Q³ α-cristobalite SiO2(101) surface (4.9 SiOH nm⁻²), band of the O-H stretch of OH bonded to Si (one mode per cell) at the reacting site before the step O-SiMe3* + SiH(NMe2)3 → O-SiH(NMe2)2* + SiMe3(NMe2) (earlier: SiMe3(NMe2) binds at O-H and loses NMe2 as HNMe2), in-plane cell area of 1.6 nm² by r2SCAN+rVV10 (remark: not checked against measurements) -> per-cell infrared absorption intensity for light polarized normal to the surface 29 km/mol